DFT results

RPBE//rev-vdW-DF2 gives the reaction cyclo[C(CHCH2)CHCHCHCH]* → cyclo[C(CHCH)CHCHCHCH]* + H* on Ru(10-11) a forward activation barrier from the adsorbed reactant of 0.47 eV.